Simulation summary

Within BEEF-vdW, a neutral O vacancy in a sheet of F2ORe (32-atom supercell, referenced to the pure elements) (remark: doubtful: it includes the strain energy of another functional's geometry) is found to have an energy of formation of 3.6 eV.
Within MACE-MPA-0 (machine-learned potential), a neutral Ag vacancy (site 2 of 2) in Ag6AuPd (space group P-6m2, #187) (24-atom supercell, referenced to the pure elements) is found to have an energy of formation of 0.9 eV.
Within PBEsol, a neutral Sr vacancy (next to 2 Ga and 5 Pt) in Sr4Pt3Ga (space group Pmm2) (32-atom cell, from the pure elements) is found to have an energy of formation of 2.0 eV.
A neutral Nb vacancy (site 1 of 2) in Nb4GeC2Sb (space group P-6m2) (32-atom cell, from the pure elements) was studied in PBEsol (remark: doubtful), where its energy of formation equals 2.7 eV.
Within PET-OMat-S (machine-learned potential), neutral antisite Sn on the Se sublattice (site 2 of 4) in Pb4Se4SnTe (space group Cm, #8) (30-atom supercell, referenced to the pure elements) is found to have an energy of formation of 2.5 eV.
A neutral Al interstitial in SrPtCuAl5 (space group Imm2) (32-atom cell, from the pure elements) was studied in HSE06 (remark: doubtful: it includes the strain energy of another functional's geometry), where its energy of formation equals 2.0 eV.
A neutral Hf vacancy in V2HfTa2C5 (space group R3m) (40-atom cell, from the pure elements) was studied in PET-OMat-S (machine-learned potential), where its energy of formation equals 5.7 eV.
A neutral N vacancy (next to 3 Nb and 3 Ta) in N4NbTa2Zr (space group P-6m2, #187) (32-atom supercell, referenced to the pure elements) was studied in r2SCAN+D3(BJ)-ATM, where its energy of formation equals 3.4 eV.
Within PET-OMat-S (machine-learned potential), a neutral Cd vacancy (site 2 of 3) in ordered Mg0.25Cd0.75Se0.25Te0.75 (space group Pmm2, #25) (32-atom supercell, referenced to the pure elements) is found to have an energy of formation of 2.5 eV.
A neutral Br vacancy (3-fold site) in AsBr2IZn3 (space group Pm, #6) (28-atom supercell, referenced to the pure elements) was studied in r²SCAN, where its energy of formation equals 4.1 eV.
A neutral Cs vacancy (8-fold site) in CdCl5Cs3 (space group I4/mcm, #140) (36-atom supercell, referenced to the pure elements) was studied in AM05 (remark: doubtful: it includes the strain energy of another functional's geometry), where its energy of formation equals 5.2 eV.
A neutral native Cl interstitial in Cl6KNa2Sb (space group R3, #146) (30-atom supercell, referenced to the pure elements) was studied in PET-OMat-S (machine-learned potential), where its energy of formation equals 0.2 eV.
Within HSE06, a neutral Mo vacancy (site 2 of 3) in Mo4NiCuAl10 (space group Pmmm) (32-atom cell, from the pure elements) (remark: doubtful: it includes the strain energy of another functional's geometry) is found to have an energy of formation of 2.1 eV.
A neutral F interstitial in Bi2Sb2SeTe5 (space group C2/m) (30-atom cell, from the pure elements) was studied in optB88-vdW (remark: doubtful: it includes the strain energy of another functional's geometry), where its energy of formation equals -2.1 eV.
Within HSE06, a neutral Ga-on-Zr antisite in ZrGaSe (space group P4/nmm) (24-atom cell, from the pure elements) (remark: doubtful: it includes the strain energy of another functional's geometry) is found to have an energy of formation of 3.5 eV.
Neutral antisite Si on the Pd sublattice (5-fold site) in AlPd3Si4Sr2 (space group P-4m2, #115) (30-atom supercell, referenced to the pure elements) was studied in SevenNet-l3i5 (machine-learned potential), where its energy of formation equals 0.8 eV.
A neutral Sb vacancy in SbScSr (space group I4/mmm, #139) (30-atom supercell, referenced to the pure elements) was studied in HSE06 (remark: doubtful: it includes the strain energy of another functional's geometry), where its energy of formation equals 4.3 eV.
Within BEEF-vdW, a neutral W vacancy (next to 9 Nb and 5 W) in Nb4W3 (space group P1, #1) (supercell of 35 atoms, under tungsten-rich conditions) (remark: doubtful: it includes the strain energy of another functional's geometry) is found to have an energy of formation of 3.4 eV.
Within HSE06, a neutral Mo vacancy (next to 3 Mo and 11 V) in Mo3V13 (space group Amm2, #38) (supercell of 32 atoms, under molybdenum-rich conditions) (remark: doubtful: it includes the strain energy of another functional's geometry) is found to have an energy of formation of 3.1 eV.
A neutral Gd vacancy (site 2 of 4) in Gd2Ge2O7 (space group P1, #1) (44-atom supercell, referenced to the pure elements) was studied in HSE06 (remark: doubtful: it includes the strain energy of another functional's geometry), where its energy of formation equals 15.4 eV.
Within TM, a neutral Zr vacancy in HfZrNi4 (space group F-43m) (24-atom cell, from the pure elements) (remark: doubtful: it includes the strain energy of another functional's geometry) is found to have an energy of formation of 1.5 eV.
Within r2SCAN+rVV10, a neutral I vacancy in Br5Cs2IZr (space group I4mm, #107) (36-atom supercell, referenced to the pure elements) is found to have an energy of formation of 3.0 eV.
Within HSE06, a neutral Ni-on-Pt antisite in Hf3Pt2NiAl3 (space group P31m) (27-atom cell, from the pure elements) (remark: doubtful: it includes the strain energy of another functional's geometry) is found to have an energy of formation of 1.5 eV.
Within vdW-DF-C09, a neutral Se vacancy (site 4 of 7) in ordered PtS0.25Se1.75 (space group P3m1, #156) (36-atom supercell, referenced to the pure elements) (remark: doubtful: it includes the strain energy of another functional's geometry) is found to have an energy of formation of 2.0 eV.